According to DFT (r2SCAN), CaI2 (001) in Pnnm, #58 (11.4 Å film) has an electron affinity χ of 2.2 eV. At the DFT (PBEsol) level, Bi substituting for Sn (next to 4 Sn) in SiSn in R3m (1 in 16) shows a ΔE_sub of 0.6 eV. At the DFT (PBEsol) level, MgNbO6Ta in P-421m, #113 shows a unit-cell parameter a of 4.727 Å and a cell parameter along the c axis of 9.165 Å. According to PET-OMAD-S (machine-learned potential), a neutral Cu-on-Ag antisite (next to 12 Ag) in Ag3Cu2In in P-6m2 (24-atom cell, from the pure elements) has an E_form of 0.4 eV. At the DFT-LDA level, Pb(In) in AlGa2InO6 in R3, #146 (1 in 4) (remark: doubtful) shows a total magnetization of the cell of 0.926 μ_B. At the DFT (PBE) level, the (010) surface of B2NAs in C2/m (6.5 Å film) shows an ionization energy of 5.0 eV. According to DFT (PBEsol), Ga2Li2Se3Te in Fmm2, #42 has an average distance from Te to its 4 nearest neighbors of 2.647 Å. According to PW91, ordered InP0.5Sb0.5 in R3m, #160 has a formation energy per atom of -0.1 eV atom⁻¹.